According to HSE06@PBE, the (11-20) surface of CaHfO2F2 (R3m) (7.3 Å film) has a calculated smallest direct gap of 6.300 eV.

At the HSE06@PBE level, the (11-20) face of ordered AlP0.5As0.5 (P3m1, no. 156) (7.9 Å thin film) shows a calculated smallest direct gap of 2.520 eV.

At the HSEsol level, ordered In0.75Ga0.25Te (I-42m, no. 121) shows a calculated smallest direct gap of 0.282 eV.

According to DFT-LDA, gamma-InSe (remark: doubtful: the gap is so narrow that the bands may be crossed or inverted) has a calculated smallest direct gap of 0.098 eV. As measured, it has a smallest direct gap of 1.35 eV (rhombohedral).